| formula | symmetry | system | theory | surface energy σ [J m⁻²] |
|---|---|---|---|---|
| Mg3Fe8Cd | R3m | (11-20) surface | r²SCAN | 1.64 |
| (130) Sr2BiVO6 surface | Cmc21 | - | r²SCAN | 0.55 |
| (100) Y2MgGa2 surface | P4/mbm | - | GGA-PBEsol | 1.36 |
| (131) Ca2Si3 surface | Cmcm | - | r²SCAN | 0.60 |